First-principles data

compound	system	functional	remark	result
amorphous SiO2 with 1.4 free OH per nm²	etch step (*O)3Si(OH) + HF(g) + NH3(g) → (*O)2SiF(OH) + *OH + NH3(g) (HF breaking the Si-O back bond, with NH3 as the proton's relay), at the Si that starts bonded to O at 1.62, O at 1.64, O at 1.64 and O at 1.66 Å, whose 1.66 Å bond breaks, 1.45 nm² cell	HSE06-D3(BJ)//r²SCAN+rVV10 with a ωB97M-V cluster correction	r2SCAN+rVV10 missed its lab check on barriers; a higher saddle may lie on the way; one patch of a glass that a learned potential made; one site of one small amorphous model; the barrier may be largely the molecule's release from another site; the saddle may be that of another motion; the surface is metastable, as it has a lower form	Ea (from the adsorbed state) 1.19 eV; E(TS) − E(separated reactants) -0.81 eV; backward barrier from the surface-bound products 1.99 eV
bare monoclinic ZrO2(-111)	ordered monolayer of the carboxylic acid C13H23F3O2 (R-COOH → RCOO* + H*, R = 12,12,12-trifluorododecyl, H* on a surface anion), 4.51 molecules per nm², 2 per cell	BEEF-vdW on rev-vdW-DF2 geometries	this kind of calculation missed its lab check; such changes were mostly too negative	coating-induced vacuum level shift without band bending 1.58 eV
gas-phase dissociation LaCl2(NHtBu)⁻ → LaCl(NHtBu)⁻ (rearranged) + Cl	-	ωB97M-V//ωB97X-D3(BJ)	not checked against measurements	dissociation energy D_0 5.39 eV
amorphous In-Ga-Zn-O (In:Ga:Zn = 2:1:1)	O atom (bonded to 4 In; 3.11 Å from the defect) at an O vacancy (charge 0; the missing O was bonded to 3 In and 1 Zn; nearest metals Zn at 1.5 Å, In at 2.1 Å, In at 2.1 Å, In at 2.6 Å and In at 3.5 Å)	r2SCAN	such values missed their lab check; a learned potential made the glass; it may ionize in a larger cell; the sign means little, as η is near 1	¹⁷O quadrupolar coupling constant C_Q -2.31 MHz; asymmetry ηQ of the quadrupole coupling tensor 0.93
H-decorated V_O near the interface between SiO2 and the polar GaN surfaces	5.8 Å into the amorphous SiO2 from interface 1, the Ga face, (0001), of GaN against SiO2	TASK	one site in one model; one charge is only metastable; the same calculation in HSE06 missed its lab check	E(+1/0) − EV, with EV of GaN 3.22 eV
4H-SiC(0001), with one OH on each top Si atom	ordered monolayer of the aminosilane C6H17NSi (O-H* + R-SiMe2(NMe2) → O-SiMe2R* + HNMe2, R = ethyl), 2.44 molecules per nm², 1 per cell	rev-vdW-DF2	this kind of calculation missed its lab check; on the hexagonally stacked one of this polytype's two terraces; such changes were mostly too negative; the uncoated slab has two close forms, which differ in work function	coating-induced vacuum level shift without band bending -0.18 eV
rs-GaN with 6.25 cation% Mg and 2.08 cation% Mo	stress-free, one quasi-random Ga44Mg3MoN48 cell	r²SCAN+rVV10	-	effective coordination number around Ga 5.9; mean bond length at Ga sites 2.105 Å; effective coordination number around Mg 6.0; mean bond length at Mg sites 2.175 Å; effective coordination number around Mo 4.8; mean bond length at Mo sites 1.976 Å
perovskite SrZrO3 with 1 Y for Zr and 1 Nb for Zr in 8 formula units	lowest arrangement found, stress-free, space group P-1, pseudocubic axes a ≤ b ≤ c	PBEsol on r²SCAN+rVV10 geometries	this method missed its lab check	optical dielectric constant along the a axis 4.67; ε∞ along b 4.69; clamped-ion dielectric constant in the c direction 4.69